Q: What does DFT-PBEsol give for neutral antisite magnesium on the tin sublattice (Mg$_\text{Sn}$) in Mg$_{7}$InSn$_{2}$ (space group I4/mmm) (30-atom cell, from the pure elements)?
A: The E$_{form}$ is 1.57 eV.

Task: estimate the DFT-r2SCAN result for a neutral germanium monovacancy (V$_\text{Ge}$) (site 2 of 4) in ordered Sn$_{0.125}$Ge$_{0.875}$ (space group P-4m2) (32-atom cell, Ge-rich).
Answer: E$_{form}$ 2.01 eV

Q: What does r²SCAN-L give for a neutral selenium monovacancy (V$_\text{Se}$) (site 2 of 3) in a sheet of WMoSSe$_{3}$ (36-atom cell, from the pure elements) (remark: doubtful: it includes the strain energy of another functional's geometry)?
A: The E$_{form}$ is 2.44 eV.

Task: estimate the optB88-vdW result for a neutral niobium monovacancy (V$_\text{Nb}$) (3-fold site) in Nb$_{6}$CP$_{2}$ (space group C2/m) (27-atom cell, from the pure elements) (remark: doubtful: it includes the strain energy of another functional's geometry).
Answer: E$_{form}$ 2.76 eV